Calculated properties

Crystal & Symmetry & Theory & Direction-averaged linear expansion coefficient α$_L$(300 K) computed with the r2SCAN functional [ppm/K] & Mean α$_L$ (r²SCAN, 300–1000 K) [ppm/K] & Thermodynamic Gruneisen parameter γ$_{th}$ at T = 300 K from the r2SCAN meta-GGA & α$_V$ B$_T$ (300 K, r²SCAN) [MPa/K] \\
\hline
wolframite-type ScTaO$_4$ & - & r²SCAN, quasi-harmonic to first order & 4.0 & 5.2 & 0.84 & 2.23 \\
orthorhombic YNiSi$_3$ & Cmmm & r²SCAN, quasi-harmonic to first order & 9.3 & 10.2 & 1.53 & 3.43 \\